First-principles data

We ran EV93 on ordered Mg0.5Hg0.5Te (#122) (at 2 GPa) and found that its mean electronic dielectric constant ε_∞ is 7.592 and its polarization-averaged long-wavelength refractive index is 2.755.
We ran r2SCAN on AlAs3BGaInN (#1) (remark: doubtful) and found that its mean electronic dielectric constant ε_∞ is 11.80 and its polarization-averaged long-wavelength refractive index is 3.435.
We ran r2SCAN on ordered Mg0.125Zn0.875S (#156) and found that its mean electronic dielectric constant ε_∞ is 5.157, its polarization-averaged long-wavelength refractive index is 2.271 and its birefringence (n_e − n_o) is 0.020.
When Cl2Sn (#11) is calculated with r2SCAN, the mean electronic dielectric constant ε_∞ is 3.896 and the polarization-averaged long-wavelength refractive index is 1.974.
When B3 CaSe is calculated with PBEsol, the mean electronic dielectric constant ε_∞ is 3.983, the polarization-averaged long-wavelength refractive index is 1.996 and the birefringence (n_e − n_o) is 0.000. When CaSe (B1, Fm-3m) is measured, the refractive index is 2.274 (at 589 nm). When CaSe (rock-salt, Fm-3m) is measured, the electronic permittivity is 5.1.
When IrSiSe (P21/c) is calculated with PBEsol (remark: doubtful), the mean electronic dielectric constant ε_∞ is 16.72, the lattice thermal conductivity (κ_xx + κ_yy + κ_zz)/3 at 300 K is 28.31 W/m-K, the direction-averaged lattice contribution to the thermal conductivity at 300 K with every element isotopically pure is 29.02 W/m-K and the polarization-averaged long-wavelength refractive index is 4.089.
We ran r2SCAN+D3(BJ) on AgAuCl6SnSr (#146) and found that its mean electronic dielectric constant ε_∞ is 3.744 and its polarization-averaged long-wavelength refractive index is 1.935.
When LuN3W (#11) is calculated with PBEsol (remark: doubtful), the mean electronic dielectric constant ε_∞ is 7.994 and the polarization-averaged long-wavelength refractive index is 2.827.